{"formula": "(001)-oriented SnIrS surface", "sg": "P2₁/c", "case": "S termination above Sn, from the bulk band edges", "xc": "r2SCAN", "VBM depth below vacuum [eV]": 4.6}
{"formula": "cubic diamond (C)", "case": "(110) facet, C termination above C, from the bulk band edges", "lab value": "electron affinity = 1.4 eV (diamond, single crystal, (110) face, oxygen-terminated surface, UPS)", "xc": "r2SCAN", "conduction band minimum below the vacuum level [eV]": 2.0}
{"formula": "(011)-oriented Ba₂Cu₃O₅ surface", "sg": "Immm", "case": "Ba termination above O", "xc": "r2SCAN", "workfunction [eV]": 1.6}
{"formula": "B3 ZnO", "case": "C_O, Δμ at the growth limit of lowest defect ΔHf", "xc": "r2SCAN with HSE06 band edges", "charge-state +1 formation energy (EF at the VB maximum) [eV]": 2.90, "charge-state 0 formation energy (EF at the VB maximum) [eV]": 4.19, "charge-state -1 formation energy (EF at the VB maximum) [eV]": 6.47, "charge-state -2 formation energy (EF at the VB maximum) [eV]": 9.79}